Simulation summary

With DFT-PBEsol, we obtain for the (11-20) facet of rhombohedral AcCsS2 (space group R3m, no. 160) (8.8 Å thick film) a surface energy of 0.57 J m-2.

With DFT-r2SCAN, we obtain for the (11-20) surface of Ba3Au (space group R-3m) (9.2 Å film) a surface energy of 0.42 J m-2.

With DFT (LDA), we obtain for the (11-20) surface of Ge2SeTe (space group R3m) (6.1 Å film) (remark: doubtful: it includes the strain energy of another functional's geometry) a surface energy of 0.52 J m-2.

With DFT-PBEsol, we obtain for the (0 1 0) facet of orthorhombic HfScGe4 (space group Amm2, no. 38) (3.8 Å thick film) a surface energy of 1.60 J m-2.

Calculations on the (11-20) facet of rhombohedral SnTi2N (space group R3m, no. 160) (4.6 Å thick film) with DFT-HSE06 (remark: doubtful: it includes the strain energy of another functional's geometry) yield a surface energy of 1.56 J m-2.

With DFT-PBEsol, we obtain for the (1 0 0) facet of orthorhombic Zn2MnN3 (space group Cmc2_1, no. 36) (14.1 Å thick film) (remark: not the ground state) a surface energy of 1.12 J m-2.

Calculations on the (0 0 1) facet of FeB-type HfSi (10.4 Å thick film) with rev-vdW-DF2 (remark: doubtful: it includes the strain energy of another functional's geometry) yield a surface energy of 2.60 J m-2.

Calculations on the (0001) surface of Ag3InGa3 (space group P63/mmc) (7.1 Å film) with PET-OMat-S (machine-learned potential) yield a surface energy of 0.42 J m-2.